Calculated properties

Ca2Pd2Ga [C2/c] by r²SCAN => unit cell dimension a 9.887 Å, unit cell dimension b 5.689 Å, c lattice constant 7.782 Å, mass density 5.649 g cm⁻³, average distance from each atom to its closest neighbor 2.732 Å, lattice angle β of the conventional cell 103.0 degrees
TiSnS4 [P2221], Al substituting for Sn, 1 in 4 by r²SCAN => unit cell dimension a 5.645 Å, unit cell dimension b 10.10 Å, c lattice constant 5.587 Å, mean dopant–neighbour distance over the 4 closest atoms 2.244 Å, per-atom volume change ΔV/V0 -1.588 %
CoNi7 [Fm-3m] by GGA-PBEsol => unit cell dimension a 6.928 Å
211 MAX phase Ti2AlC, Mn dopant on an Al site, 12.5% Mn-doped by r²SCAN => unit cell dimension a 3.050 Å, c lattice constant 13.80 Å, mean dopant–neighbour distance over the 12 closest atoms 2.979 Å, per-atom volume change ΔV/V0 0.309 %
Cd2Hf2Pt3 [Cm] by r²SCAN => unit cell dimension a 7.912 Å, unit cell dimension b 4.572 Å, c lattice constant 7.833 Å, mass density 14.52 g cm⁻³, average distance from each atom to its closest neighbor 2.746 Å, mean bond length at the Cd site for 11-fold coordination 2.984 Å
SrMg2PtIn [I4mm], Hg dopant on an In site, substituted fraction x = 1/5 by r²SCAN => unit cell dimension a 4.412 Å, c lattice constant 12.63 Å, mean dopant–neighbour distance over the 5 closest atoms 2.930 Å, per-atom volume change ΔV/V0 -0.623 %
Mn3Si [R-3m] by r²SCAN => unit cell dimension a 5.137 Å, c lattice constant 6.291 Å, mass density 6.683 g cm⁻³, average distance from each atom to its closest neighbor 2.568 Å, mean bond length at the Si site for 12-fold coordination 2.568 Å; vs observed: Mn3Si (low temperature form, Fm-3m): density = 6.71 g/cm³ (pycnometry)
rock salt TiC, Cl dopant on a C site, substituted fraction x = 1/27 by r²SCAN => unit cell dimension a 4.355 Å, mean dopant–neighbour distance over the 6 closest atoms 2.364 Å, per-atom volume change ΔV/V0 1.871 %
SrSiO3 [P-1], Lu substituting for Sr (site 3 of 3), 1 in 6 by r²SCAN => unit cell dimension a 6.951 Å, unit cell dimension b 6.957 Å, c lattice constant 9.642 Å, mean dopant–neighbour distance over the 6 closest atoms 2.368 Å, per-atom volume change ΔV/V0 -1.420 %
In6AlSb7 [Imm2] by r²SCAN => unit cell dimension a 4.598 Å, unit cell dimension b 32.17 Å, c lattice constant 6.494 Å
LaRu2Ga2 [I4/mmm] by r²SCAN => unit cell dimension a 4.468 Å, c lattice constant 9.433 Å
alpha-Sr2VO4 [I4/mmm], Ce dopant on a Sr site, substituted fraction x = 1/10 by GGA-PBEsol => unit cell dimension a 3.781 Å, c lattice constant 12.54 Å, mean dopant–neighbour distance over the 9 closest atoms 2.520 Å, per-atom volume change ΔV/V0 0.008 %